DFT results

HSE06@PBE run on SnC [P63mc], +1.6% uniaxial strain along [11-20], other dimensions held finished: calculated Eg^dir = 1.450 eV
ωB97X run on tetragonal CuAgB₂Se₄ [No. 82], biaxially strained by +1% in the (001) plane finished: calculated Eg^dir = 6.991 eV